First-principles data

r2SCAN+rVV10 predicts that NaMo3O6 [P21/m, No. 11] has an E_f of -2.05 eV atom⁻¹.

r2SCAN meta-GGA gives Mn4Co3Al [Amm2, No. 38] an E_f of -0.25 eV atom⁻¹.

r2SCAN+U predicts that MnO3 [P4/mmm, No. 123] has an E_f of -0.65 eV atom⁻¹.

Experimentally, BaO (Fm-3m) has a formation enthalpy of -133.5 kcal/mol, or -2.895 eV/atom (298 K). r2SCAN meta-GGA gives NiAs-type BaO an E_f of -2.75 eV atom⁻¹.

HSE06 hybrid DFT gives TlTaO3 [Fd-3m] an E_f of -2.31 eV atom⁻¹.

r2SCAN+rVV10 predicts that RbBe2CN3 [C2/c, No. 15] has an E_f of -0.83 eV atom⁻¹.

DFT (PBE) gives Bi8Te3 [R-3m] an E_f of -0.11 eV atom⁻¹.

r2SCAN meta-GGA predicts that MgMnZn2 [Fm-3m, No. 225] has an E_f of -0.09 eV atom⁻¹.

r2SCAN meta-GGA predicts that ZrOsH3 [Cmcm, No. 63] has an E_f of -0.38 eV atom⁻¹.

r2SCAN meta-GGA gives B4P2O11 [C2, No. 5] an E_f of -2.46 eV atom⁻¹.

r2SCAN+rVV10 predicts that CsNiTaTeSe2 [Cmcm, No. 63] has an E_f of -0.80 eV atom⁻¹.

HSE06 hybrid DFT predicts that LiScPdSn [F-43m, No. 216] has an E_f of -0.91 eV atom⁻¹.

DFT (PBE) predicts that Ag2Bi6Te5S5 [Pm, No. 6] has an E_f of -0.24 eV atom⁻¹.

r2SCAN+rVV10 gives Pb2SeCl2 [P-3m1] an E_f of -1.08 eV atom⁻¹.

r2SCAN meta-GGA predicts that Ti3B4C [P63/mmc, No. 194] has an E_f of -1.07 eV atom⁻¹.

r2SCAN+U+rVV10 predicts that TiWBr6 [P42/m, No. 84] has an E_f of -1.01 eV atom⁻¹.